* reaction Ru(C2H5)Cp(CO)2* → Ru(CH3CH)Cp(CO)2* + H* on Ru(0001) precovered with 5.0 O per nm², 1.59 nm² cell: RPBE//rev-vdW-DF2 (remark: the reactant is unbound in this method, so this means little) forward barrier Ea,fwd, referenced to the adsorbed reactant 0.64 eV
* N2H4* dissociation to NH2NH* + H* on NH/Mo(110) with 12.5 NH species/nm², 1.12 nm² cell: r2SCAN+rVV10//rev-vdW-DF2 (remark: the same calculation in rev-vdW-DF2 missed its lab check on clean surfaces' barriers; the barrier may be too high, as the path starts above the reactants' lowest state) forward barrier Ea,fwd, referenced to the adsorbed reactant 1.07 eV, transition-state energy relative to the separately adsorbed products 1.60 eV, transition-state destabilisation relative to the clean surface, both energies referenced to the gas (positive = less stable) 1.47 eV